Calculated properties

| crystal | symmetry | system | method | remark | result |
|---|---|---|---|---|---|
| F-43m phase of SiGe with Cd-for-Si substitution at 6.25% of the Si positions (doping level 1.5×10²¹ cm⁻³) | - | ordered alloy, periodic array of neutral dopants, at the undoped r2SCAN lattice, no spin-orbit coupling | TASK on r²SCAN geometries | the same calculation in HSE06 missed its lab check | computed doping-induced band gap change between the host-like band edges -0.384 eV |
| bare cubic TaN(100), distorted | - | C atom (bonded to H and 2 C, and to Ta of the surface; C-C 1.49 Å, C-surface Ta 2.29 Å; one of 2 alike) of intact adsorbed benzene, coverage 0.65 per nm² | RPBE ΔSCF on r²SCAN+rVV10 geometries | not checked against measurements; the thin slab distorts; the surface is metastable, as it has a lower form; the slab is probably too thin, so it may be 0.4 eV off | core-level C 1s binding-energy shift (relative to C bonded to H and 2 C in gaseous C6H6, after adding the adsorbate-free surface's work function) -2.87 eV |
| clean C54-TiSi2(001) | - | C atom (in C3CoO3; bonded to O and Co, and to Si and Ti of the surface) of reacted Co(CO)3(NO) (split into C3CoO3 (on Si and Ti), N (on Si and Ti) and O (on Si and Ti)), coverage 0.64 per nm² | RPBE ΔSCF on r²SCAN+rVV10 geometries | its lab check passed, but had no case like this; the thin slab distorts; the surface is metastable, as it has a lower form; other products may be lower | C 1s binding energy (referenced to the Fermi level, calibrated to one measured line) 285.41 eV |
| amorphous In-Ga-Zn oxide (In:Ga:Zn = 2:1:3) | - | In atom (bonded to 6 O; to 5 O without the defect; 2.54 Å from the defect) at interstitial H (charge -1; as a hydroxyl; nearest metals Zn at 2.1 Å, Zn at 2.3 Å, Zn at 2.4 Å, In at 2.5 Å and In at 2.7 Å) | LAK on r²SCAN geometries | such values missed their lab check, which had only other elements; a learned potential made the glass; the structure isn't a minimum in HSE06; metals trap two of the electrons, and in HSE06 such forms are almost never as stable as charge +1; includes a lasting rearrangement of the glass | C_Q (e²qQ/h) of ¹¹⁵In 229 MHz |
| Co/W(2 ML)/Ta(110) (single adatom, pseudomorphic film) | - | - | transition-state theory on PBEsol with r²SCAN+rVV10's prefactor | not checked against measurements; the added element's arrangement is assumed | jump rate per path along the easiest diffusion direction at 25 °C 280 s⁻¹; jump rate per path along the easiest diffusion direction at 100 °C 27000 s⁻¹; jump rate per path along the easiest diffusion direction at 250 °C 4.9e+06 s⁻¹; jump rate per path along the easiest diffusion direction at 400 °C 8.7e+07 s⁻¹ |
| an intermediate of the gas-phase ligand exchange Al(CH3)2Cl + Al(N(CH3)2)3 → Al(N(CH3)2)(CH3)2 + Al(N(CH3)2)2Cl | - | singlet, with both the old and the new bonds | r²SCAN-D4//ωB97X-D3(BJ) | not checked against measurements | enthalpy at 298 K with respect to the infinitely separated reactants -176.6 kJ mol⁻¹ |
| gas-phase reaction Rh(Me-amd)(CO)2 + F → Rh(CH3NC(CH2)NCH3)(CO)2 + HF | - | Me-amd: N,N'-dimethylacetamidinate | PW6B95-D3(BJ)//ωB97X-D3(BJ) | the same calculation in ωB97M-V missed its lab check on transition metals' reaction enthalpies | 298 K reaction enthalpy -162.0 kJ mol⁻¹ |
| 4H-silicon carbide | - | Mg_Si–Mg_Si complex, on the quasi-cubic site of Si and the quasi-cubic site of Si, net spin 2 μB at charge -2 and 1 μB at charge -3 | hybrid DFT (HSE06) | the spin is unsure; the pair isn't bound at some charges; such barriers missed their lab check, and real ones can be far lower | electron capture barrier from Marcus theory (initial charge state -2) 1.63 eV; Marcus barrier for valence-band hole capture by the -3 charge state 1.03 eV |
| amorphous oxide of In and Zn in the atomic ratio 1:3 | - | O atom (bonded to 1 In and 3 Zn; 3.05 Å from the defect) at an O vacancy (charge +2; the missing O was bonded to 1 In and 3 Zn; nearest metals Zn at 2.4 Å, In at 2.4 Å, Zn at 2.5 Å, Zn at 2.7 Å and Zn at 2.9 Å) | DFT (r2SCAN) | such values missed their lab check; a learned potential made the glass | ¹⁷O NMR quadrupolar coupling parameter C_Q 3.17 MHz; EFG asymmetry parameter η 0.67 |
| bond-breaking step MoBr4* → MoBr3* + Br* on aluminum-precovered molybdenum (110), 14.3 Al nm⁻² | - | 1.12 nm² cell | optB88-vdW//rev-vdW-DF2 | the same calculation in rev-vdW-DF2 missed its lab check on clean surfaces' barriers | energy of the activated complex relative to the reactant in the gas phase -3.53 eV |
| α-Al2O3 | R-3c | Mg on Al's site next to Zn on Al's site, charge +1, spin 3/2, about C1 symmetry, nucleus: O with 3 Al at 1.87 to 2.06 Å and 1 Mg at 2.33 Å, with the most spin | hybrid DFT (HSE06) | - | integrated p spin density inside the atomic PAW sphere 0.592 electrons |
| zinc blende SiGe | F-43m | Zn_i, an ordered alloy, charge +1, spin 1/2, about Td symmetry, nucleus: Si with 4 Ge at 2.40 Å, 4.63 Å from the atom with the most spin, mean of 12 alike | r²SCAN on HSE06 geometries | - | N↑ − N↓ in the atom's Voronoi cell 0.013 electrons |
| tetragonal (P42/nmc) Hf0.5Zr0.5O2 with Y on 6.25% of the cation sites and H on 3.12% of the anion sites | - | stress-free, one quasi-random Hf15Zr15Y2O62H2 cell | r²SCAN+rVV10 | - | ρ 8.095 g/cm3; effective phonon frequency of the polar modes 187 cm⁻¹ |
| a (001) superlattice of perovskite SrTiO3 and SrHfO3 | - | 1 and 3 cation planes in turn, stress-free, space group Pc, pseudocubic axes a ≤ b | DFT (LDA) | the same calculation in r2SCAN+rVV10 missed its lab check; the cell is polar, so this may be a frozen ferroelectric's response; omits the quantum motion that keeps real SrTiO3 non-polar | frequency of the a-polarised soft phonon 152 cm⁻¹; soft-mode frequency along the b axis 152 cm⁻¹; soft-mode frequency along the c axis 195 cm⁻¹; soft-mode share of the a-axis lattice permittivity 0.07; proportion of the ionic dielectric response along b arising from the soft phonon 0.07; ratio of the soft-mode dielectric strength to the ionic permittivity along c 0.38 |
| scission of surface-bound RhCl(PF3)2 into surface-bound RhCl(PF3) and PF3 on Rh(111) predosed with O to 5.1 atoms/nm² | - | 1.57 nm² cell | optB88-vdW//rev-vdW-DF2 | the same calculation in rev-vdW-DF2 missed its lab check on clean surfaces' barriers; the barrier may be too high, as the path starts above the reactants' lowest state | activation energy from the adsorbed reactant 0.67 eV; energy of the activated complex relative to the reactant in the gas phase -2.10 eV; change in apparent activation energy relative to the clean surface, both measured from the gas phase 1.17 eV |
| γ-InSe (R3m) with Br on 6.25% of the Se sites (1.1×10²¹ cm⁻³) | - | bulk layered crystal, periodic array of neutral dopants, site beside 3 In (in its layer's upper half, along z), at the undoped r2SCAN+rVV10 lattice, site symmetry 3m | r²SCAN+rVV10 | not checked against measurements; another form is close in energy, and other methods may prefer it | relative change in lattice parameter perpendicular to c at zero stress 0.100 %; Δa/a per unit doping concentration 1.35 Å³; computed energy gap change attributable purely to doping-induced lattice strain -0.003 eV |
| antipolar Pbca HfO2 co-doped with 6.25% Gd on the cation sublattice and 3.12% F on the anion sublattice | - | stress-free, one quasi-random Hf30Gd2O62F2 cell | r²SCAN+rVV10 | not checked against measurements | minimum pseudocubic lattice parameter 5.016 angstrom; intermediate pseudocubic lattice parameter 5.079 angstrom; max(apc, bpc, cpc) 5.242 angstrom |
| the reaction TaF5(g) + 13/4 SiH2Cl2(g) → TaSi2(s) + 5/4 SiF4(g) + 13/2 HCl(g) | - | - | ωB97M-V with measured sublimation enthalpies and rev-vdW-DF2's formation energy of the solid | this method missed its lab check | reaction enthalpy at 298 K 1.75 eV |
| H_i point defect near the interface of a-Y2O3 on a-SiO2 | - | 5.6 Å into the amorphous Y2O3 from interface 2, bonded to 1 O + 1 Y at charge +1, bonded to 4 Y at charge -2 | hybrid DFT (HSE06) | one site in one model; the H stays a proton, with its electrons on the stack's own atoms | total spin moment in charge state 0 1 μ_B; H–O bond length, the shortest bond of the H atom, in charge state 0 0.989 angstrom; atomic charge of H in the intrinsic atomic orbital basis, charge state 0 0.28 e; highest Hirshfeld atomic spin density, on Y, q = 0 0.21 μ_B |
| pentatitanium trisilicide | P6_3/mcm | Nb_Ti, the lowest of the inequivalent sites | DFT (r2SCAN) | not checked against measurements | solution energy of Nb relative to bulk Nb and bulk Ti 0.22 eV |
| cobalt | P6_3/mmc | freestanding 1.7 nm thick membrane with (10-10) surface orientation, made, 16 atomic layers, both faces Co-terminated and cut 0.71 Å above the next layer, 300 K, current along [0001] | RPBE on rescaled PBEsol geometries | not checked against measurements | ballistic conductance divided by width (Gb/W) 23.0 G₀/nm; Sharvin conductance per unit area 1.02 ×10¹⁵ S/m²; ballistic conductance per unit area normalised by its bulk value 0.767; fraction of bulk conductivity at the same constant scattering time 0.700; majority-spin fraction of the ballistic conductance 37 % |
| TiO2 (anatase, 16 f.u.) with Ti partially replaced by 1 Ga and 1 V | - | lowest arrangement found, stress-free, space group P1, the ideal anatase cell's axes a ≤ b, single domain at 0 K and fixed strain | DFT (LDA) | the same calculation in r2SCAN+rVV10 missed its lab check; the cell is polar, so this may be a frozen ferroelectric's response | orientationally averaged static dielectric constant 43.8; static dielectric constant along a 55.5; zero-frequency dielectric constant for E ∥ b 44.7; static dielectric tensor component εcc 31.2 |
| silicon | - | Se_Si–Ni_i complex, charge +1, spin 1/2, about Cs symmetry, nucleus: Si with 1 Ni at 2.31 Å, 3 Si at 2.34 to 2.36 Å and 1 Se at 2.68 Å, 4.21 Å from the atom with the most spin, mean of 2 alike | DD-PBE0 on HSE06 geometries | probably depends on the cell's size | N↑ − N↓ in the atom's Voronoi cell 0.077 electrons |
| AlTiN2 | I4_1/amd | one B atom captured by the Ti monovacancy, B next to 3 N, one Al atom moved from its own site to a site of Ti | DFT (r2SCAN) | - | B Bader charge 2.17 e; V_Bader(B) 2.2 Å³ |
| Al3InP4 | P-43m | H_i, an ordered alloy | r²SCAN with HSE06 band edges | a lower state may be missing; the host's gap may be too narrow | E(+/-) - E_VBM 1.37 eV; E_CBM - E(+/-) 1.03 eV |
| bixbyite In2O3 | Ia-3 | interstitial Ni, in the lowest form on its migration path | hybrid DFT (HSE06) | not checked against measurements | ΔV_rel (q = +2, EF = EV) 6.7 Å³; Ω_rel for q = +2 with EF at the conduction-band minimum 18.5 Å³ |
| amorphous oxide of Ga and Zn in the atomic ratio 1:2 | - | Zn atom (with a share of the trapped electrons; neighbours O at 1.98, 2.04 and 2.14 Å; nearest metal Ga at 2.43 Å; 1.54 Å from the defect) at an O vacancy holding one H (charge -1; as H on metal; the missing O was bonded to 1 Ga and 2 Zn; nearest metals Zn at 1.5 Å, Ga at 1.6 Å, Zn at 1.9 Å, Ga at 3.2 Å and Zn at 3.2 Å) | r²SCAN ΔSCF | not checked against measurements; a learned potential made the glass; metals trap two of the electrons, and in HSE06 such forms are almost never as stable as charge +1; without the cell's charged background, about 0.2 eV higher per unit of positive charge | ΔBE(Zn 2p) relative to the Zn mean in the defect-free film -0.30 eV |
| monoclinic hafnium oxide | - | Ba_Hf–Nb_Hf complex, charge -2, spin 1/2, about C1 symmetry, nucleus: Nb with 7 O at 1.92 to 2.38 Å, part of the defect and with the most spin | hybrid DFT (HSE06) | transition-metal guests' couplings missed their lab check; much of the isotropic part may be the PAW potential's error; the PAW potential put a test molecule's isotropic part far off; the orbital term is left out, and may be large | ⁹³Nb HFC principal value (smallest in magnitude) -136 MHz; principal component of A(⁹³Nb) with the second-largest absolute value -190 MHz; ⁹³Nb HFC principal value (largest in magnitude) -467 MHz; core-polarization contribution to the ⁹³Nb isotropic hyperfine coupling constant -47.4 MHz |
| N substituting for O, with H added, near the a-SiO2/a-InGaZnO4 interface | - | 6.3 Å into the amorphous InGaZnO4 from interface 2 | HISS | one site in one model; includes a wider rearrangement of the stack; an unsure charge correction; not checked against measurements | Eb(H) at constant q = +2 (vs. free H atom, Eb > 0 means bound) 3.94 eV |
| hydroxylated MgO(111), with 13.1 bridging OH per nm² | - | reaction O-H* + Si2Cl6 → O-Si(SiCl3)Cl2* + HCl (first ligand exchange; SiCl3 = trichlorosilyl), 0.91 nm² cell | r²SCAN+rVV10 | this method missed its lab check on barriers | forward barrier relative to the initial state of the path 0.48 eV; transition state energy ETS referenced to the non-interacting reactants 0.08 eV; Eb,rev from an intermediate state 1.91 eV; overall Ea (max. rise from any state to a later state, incl. desorption) 0.63 eV |
| rutile GeO2 | P42/mnm | vanadium (V, which isn't a vacancy) on Ge's site, in its lowest form at each charge | DFT (r2SCAN) | the supercell may bias an open shell's anisotropy; not checked against measurements | biaxial strain coefficient of the formation energy, (001) plane, tensile strain positive, charge state q = 0 -3 meV/%; formation energy change per unit tensile strain under [100] uniaxial stress, defect charge 0 -1 meV/% |
| β-Si3N4(0001) with 6.0 NH2 and 6.0 NH per nm² | - | etch step (*N)2Si(OH)2 + H2O(g) + NH3(g) → (*N)Si(OH)3 + *NH + NH3(g) (H2O breaking the Si-N back bond, with NH3 as the proton's relay; once the site has reacted with 1 H2O; the site also has a dative bond to *NH2), 1.50 nm² cell | r²SCAN+rVV10 | not checked against measurements | total co-adsorption energy of the two molecules in the initial state, negative for binding -1.02 eV |